According to r2SCANh, AlV2O4 [I41md] has a formation enthalpy of -2.99 eV atom⁻¹.
According to r²SCAN, Ti₄Mn₄Al [I4mm, No. 107] has a magnetization M of 0.00 Bohr magnetons per atom.
According to r²SCAN, ScRh₃Ge [Pnma, No. 62] has a formation enthalpy of -0.72 eV atom⁻¹.
At the r²SCAN level, LuMoGe [Amm2, No. 38] shows a computed electronic band gap of 0.00 eV.